Simulation summary

Task: estimate the transition-state theory on HSE06-D3(BJ)//r2SCAN+rVV10 result for the reaction O-H* + HfCpCl3 → O-HfCl3* + CpH (HfCpCl3 = trichloro(cyclopentadienyl)hafnium) on non-crystalline HfO$_2$ with 6.7 surface OH groups per square nanometer (1.19 nm² surface unit cell, gas-phase pressure of 10 Pa) (remark: r2SCAN+rVV10 missed its lab check on sticking probabilities; one patch of a glass that a learned potential made).
Answer: activation energy of the reaction from the adsorbed state, from the local Arrhenius slope at 250 °C 1.09 eV, log10 of the rate constant from the adsorbed state in s⁻¹ at 250 °C 2.9, log10 of the rate constant of the reverse reaction in s⁻¹ at 250 °C 8.6 and log10 of the reactive sticking probability at 250 °C 0.0

Task: estimate the HSE06 result for a vacancy on the Zn sublattice neighboring a N-for-O substitution (VZn–NO) in InGaZnO$_4$ (P2/m) (Ga and Zn ordered in rows, charge -2, spin 1/2, on the O site with 2 Ga and 2 Zn at a mean 2.03 Å, about Cs symmetry, nucleus: O with 2 Ga at 1.82 Å and 1 Zn at 2.15 Å, 3.09 Å from the atom with the most spin).
Answer: isotropic ¹⁷O hyperfine constant A$_{iso}$ -3.28 MHz, ¹⁷O anisotropic hfi parameter (A∥ − a)/2 -1.49 MHz, C$_Q$(¹⁷O) -5.42 MHz, EFG asymmetry parameter η 0.72, ∫(ρ↑ − ρ↓) dV over the atom's Voronoi cell 0.007 electrons and p-projected spin magnetization within the atom's PAW sphere 0.006 electrons

Task: estimate the transition-state theory on r2SCAN+rVV10 result for the reaction C2H3O2* + H2O → AcOH + OH* at a full inhibitor layer of acetic acid (bound by AcOH → C2H3O2* + ½ H2; 7.6 per nm²) on clean Ru(0001) surface (1.57 nm² surface unit cell, gas-phase pressure of 10 Pa) (remark: this method missed its lab check on layers' densities and losses).
Answer: log10 of the rate constant of the reverse reaction in s⁻¹ at 250 °C 12.7, k$_B$ T² d ln k$_{des}$/dT for the gaseous product at 250 °C 1.01 eV, log10 of the attempt frequency for desorption of the volatile product in s⁻¹ at 250 °C 19.2, log10 k$_{des}$ (k$_{des}$ in s⁻¹) for the gaseous product at 250 °C 9.4 and log10 of the reactive sticking probability at 250 °C -12.8

Task: estimate the HSE06 ΔSCF on r2SCAN+rVV10 geometries result for an O atom (in C6H18N3O3Sn; bonded to 2 O) of the adsorbed product of the step O-Sn(NMe2)3* + O3 → O-Sn(NMe2)2(NMeCH2-OOOH)* (earlier: Sn(NMe2)4 binds at O-H and loses NMe2 as HNMe2) on α-cristobalite SiO$_2$(101) with 4.9 Q³ silanols/nm² (at a coverage of 0.61/nm²) (remark: not checked against measurements; the product may have lower forms; less sure, as electrons probably drifted into a level that the hole pulls down).
Answer: core-level O 1s binding-energy shift (relative to O bonded to 2 O in gaseous O3) -6.43 eV

Task: estimate the transition-state theory on HSE06-D3(BJ)//r2SCAN+rVV10 result for the etch step (*Si)3Si• + SF6(g) → (*Si)3SiF + SF5(g) (the dangling bond taking F from SF6) on Si(111), with one F on each top Si atom (1.15 nm² cell) (remark: this method missed its lab check on barriers; semilocal DFT tends to lower or remove radicals' barriers).
Answer: log10 of the reaction rate per free site (s⁻¹) from the gas at 1 Torr and 25 °C -4.3, log10 of the reaction rate per free site (s⁻¹) from the gas at 1 Torr and 250 °C -0.9, log10 of the reaction rate per free site (s⁻¹) from the gas at 1 Torr and 600 °C 1.2, log10 of the surface reaction rate constant in s⁻¹ at 25 °C, from the adsorbed state 3.5 and log10 of the surface reaction rate constant in s⁻¹ at 250 °C, from the adsorbed state 7.8

Task: estimate the r2SCAN+rVV10//rev-vdW-DF2 result for the reaction Mo(C6H6)* + O* → Mo* + cyclo[CH(O)CHCHCHCHCH]* on Mo(110) (remark: the same calculation in rev-vdW-DF2 missed its lab check; only an estimate, as no saddle converged).
Answer: E$_{TS}$ − E$_{IS}$, with the reactants adsorbed separately as the initial state 2.01 eV

Q: What does ωB97M(2) with measured sublimation enthalpies give for the reaction IrF6(g) + B2H6(g) → Ir(s) + 2 BF3(g) + 3 H2(g) (remark: the same calculation in ωB97M-V missed its lab check)?
A: The reaction enthalpy at 298 K is -13.72 eV.

Q: What does HISS give for interstitial H near the interface of amorphous HfO2 on amorphous In2O3 (2.1 Å into the amorphous In2O3 from interface 2, bonded to 1 O at charge +1, bonded to 1 In at charge -1, Fermi level at the VBM of amorphous In2O3, against H2 molecules) (remark: one site in one model; includes a wider rearrangement of the stack; not converged with the cell's size; its depth differs with its charge; not checked against measurements)?
A: The defect formation energy E$_f$ for q = -1 is 4.44 eV.